## Au2GeP2 in No. 12
r²SCAN, from the Fermi surface results
average Drude plasma frequency: 3.01 eV

## delta-MoN in No. 186
r²SCAN, from the Fermi surface results
average Drude plasma frequency: 3.37 eV

## Sc2SbS in Pnma
r²SCAN, from the Fermi surface results
average Drude plasma frequency: 2.25 eV

## NbTiLaKO6 in No. 216
r²SCAN, from the Fermi surface results
average Drude plasma frequency: 3.50 eV

## TaBa3O6 in No. 12
r²SCAN, from the Fermi surface results
average Drude plasma frequency: 0.78 eV

## Hf2Ge in No. 140
r²SCAN+rVV10, from the Fermi surface results
average Drude plasma frequency: 3.80 eV

## Au4Ni3 in No. 139
r²SCAN, from the Fermi surface results
average Drude plasma frequency: 4.97 eV

## Nb5SrSe8 in No. 12
r²SCAN, from the Fermi surface results
average Drude plasma frequency: 1.78 eV

## Sn4Au5Sb in No. 166
r²SCAN, from the Fermi surface results
average Drude plasma frequency: 8.15 eV

## MgBi3O7 in No. 62
r²SCAN, from the Fermi surface results
average Drude plasma frequency: 1.66 eV

## Ga3Se4 in P-43m
r²SCAN+rVV10, from the Fermi surface results
average Drude plasma frequency: 3.58 eV

## In3Te2 in R-3m
r²SCAN+rVV10, from the Fermi surface results
average Drude plasma frequency: 4.49 eV

## Ni3B in No. 62
r²SCAN, from the Fermi surface results
average Drude plasma frequency: 3.56 eV

## AuGeTe in No. 198
r²SCAN, from the Fermi surface results
average Drude plasma frequency: 3.56 eV

## Mo6PbS8 Chevrel phase
r²SCAN, from the Fermi surface results
average Drude plasma frequency: 1.27 eV

## Pt4PdSb2 in No. 123
r²SCAN+rVV10, from the Fermi surface results
average Drude plasma frequency: 5.03 eV